Computed values

[r²SCAN] RbZnP in P6_3/mmc, No. 194, carriers: holes, per-atom: 0.05: r2SCAN-calculated critical temperature for superconductivity at a hole doping level of 0.05 per atom = 0.0 K, Tc (anisotropic, r2SCAN, 0.05 holes/atom) = 0.0 K, r2SCAN λep at a hole doping of 0.05 h⁺/atom = 0.29, ω_log (r2SCAN, 0.05 holes/atom) = 20.0 meV
[r²SCAN] silicane (SiH), carriers: holes, per-atom: 0.05: r2SCAN-calculated critical temperature for superconductivity at a hole doping level of 0.05 per atom = 2.4 K, Tc (anisotropic, r2SCAN, 0.05 holes/atom) = 2.5 K, r2SCAN λep at a hole doping of 0.05 h⁺/atom = 0.54, ω_log (r2SCAN, 0.05 holes/atom) = 17.2 meV